DFT results

Q: What does rMS-RPBEl give for ScLuLa6O2 in No. 225?
A: The mean atomic volume is 27.1 Å^3/atom.

Task: estimate the PBEsol result for TeO2 in C2 (remark: doubtful).
Answer: unit-cell edge length a 7.139 Å

Q: What does SOGGA give for ZrSrP2O8 in No. 12?
A: The direction-averaged optical dielectric constant is 3.107 and the directionally averaged long-wavelength refractive index is 1.763.

Q: What does optB88-vdW give for Ga2AlAsSb2 in P3m1?
A: The mean atomic volume is 27.9 Å^3/atom.

Task: estimate the PBEsol+SOC result for GdVO4 in P4/nbm.
Answer: net magnetization 1.16 μB per atom

Q: What does MACE-MPA-0 (machine-learned potential) give for GaNa4I5 in No. 87?
A: The B0 is 16 GPa.

Task: estimate the HSE06 result for AuPt in No. 166.
Answer: mean density of states in a window of roughly ±0.2 eV centred on EF 0.373 states/eV per atom and mean carrier speed at the Fermi energy 9.418 10⁵ m/s

Q: What does PBEsol give for half-Heusler HfPdSn in F-43m (+2.4% biaxial strain in the (111) plane)?
A: The strain energy per atom is 17.71 meV/atom and the mean in-plane stress (negative in compression) is 5.632 GPa.

Q: What does PBEsol give for dolomite-type BaB2SnO6?
A: The direction-averaged optical dielectric constant is 3.304, the directionally averaged long-wavelength refractive index is 1.818 and the birefringence (ne − no) is -0.124.

Task: estimate the r2SCAN+rVV10 result for η-Sn4Au in No. 68 (uniaxial strain ∥ [100]: -1.5%).
Answer: mean density of states in a window of roughly ±0.2 eV centred on EF 0.395 states/eV per atom

Task: estimate the PBEsol result for NaAu3ZrTe4 in P-43m.
Answer: mean atomic volume 30.3 Å^3/atom

Q: What does BLYP give for AuRb2Cl in No. 166 (remark: without LO-TO splitting)?
A: The highest optical phonon frequency at Γ is 101 cm⁻¹.

Task: estimate the LAK result for PbSn2Te3 in No. 182.
Answer: mean density of states in a window of roughly ±0.4 eV centred on EF 0.126 states/eV per atom

Task: estimate the LDA result for Al4GaN2P3 in No. 119 (remark: without LO-TO splitting).
Answer: highest optical phonon frequency at Γ 601 cm⁻¹

Task: estimate the BLYP result for MgPbSn2Te4 in P2/m (remark: doubtful: it includes the strain energy of another functional's geometry).
Answer: heat of formation -0.41 eV atom⁻¹

Q: What does PBEsol give for CuLaGe2 in No. 166?
A: The mean density of states in a window of roughly ±0.2 eV centred on EF is 0.292 states/eV per atom, the mean carrier speed at the Fermi energy is 4.640 10⁵ m/s, the G_VRH is 30.12 GPa, the Young's modulus (Voigt–Reuss–Hill average) is 81.34 GPa, the elastic stiffness constant C11 is 144.1 GPa and the elastic stiffness constant C12 is 69.55 GPa.